According to DD-r2SCAN, Cl on O's site next to interstitial O in monoclinic ZrO2 (P21/c) (in its lowest form at each charge) (remark: not checked against measurements) has an Ω_rel for q = -1 with EF at the valence-band maximum of 8.7 Å^3, a defect relaxation volume in charge state -1 at EF = E_CBM of 8.4 Å^3, a slope of defect formation energy vs. (001) biaxial tensile strain, charge state -1, Fermi level at VBM of -114 meV/% and a slope of defect formation energy vs. tensile strain, uniaxial stress along [100], charge -1, Fermi level at the valence band edge of -32 meV/%.

At the r²SCAN level, an O atom (bonded to 1 In, 1 Ga and 1 Zn at 1.83 to 2.08 Å) in amorphous phase of In-Ga-Zn-O with 2:1:3 cation stoichiometry (pristine structure from quench run 1) (remark: such values missed their lab check; a learned potential made the glass) shows an oxygen-17 quadrupolar coupling C_Q of 5.21 MHz and an electric field gradient asymmetry parameter of 0.73.

According to transition-state theory on optB88-vdW//r2SCAN+rVV10, tricarbonyl(trimethylenemethane)ruthenium adsorbed on a full inhibitor layer of methanethiol (bound by MeSH → CH3S* + ½ H2; 6.1 per nm²), less one molecule per cell, on bare Cu(111) (1.48 nm² cell) (remark: not checked against measurements; with estimated vibrations) has an activation energy for molecular desorption from the Arrhenius equation at 250 °C of 0.82 eV, a log10 k_des (k_des in s⁻¹) for desorption of the intact molecule at 150 °C of 7.8, a log10 k_des (k_des in s⁻¹) for desorption of the intact molecule at 250 °C of 9.7 and a log10 k_des (k_des in s⁻¹) for desorption of the intact molecule at 350 °C of 10.9.

At the r²SCAN level, Pca21-phase ZrO2 doped with 12.5% Al and 6.25% Si (cation-site basis) and containing 3.12% compensating O vacancies (O-site basis) (fully relaxed Zr26Al4Si2O62 supercell, one special quasi-random structure) (remark: not checked against measurements; the polar phase is strongly distorted) shows a calculated band gap (counting any defect levels) of 3.88 eV.